Calculated properties

PBE+D3(BJ) gives PtTe [R-3m, No. 166] a formation energy of -0.3 eV/atom.
r2SCAN meta-GGA gives the (100) surface of SrScSi4 [I-4m2] (4.2 Å film) a work function of 3.6 eV.
r2SCAN meta-GGA gives the (0001) surface of Cu3Sn [P63/mmc] (6.4 Å film) a mean distance to the nearest neighbour of 2.620 Å, a distance between the film's outermost nuclei of 4.798 Å and a shortest distance between two atoms of 2.573 Å.
rev-vdW-DF2 predicts that a neutral Mo vacancy in WMoO6 [Pm] (32-atom cell) has a mean outward shift of the defect site's first shell of neighbours of -0.304 Å and a largest shift of a host atom of 1.494 Å.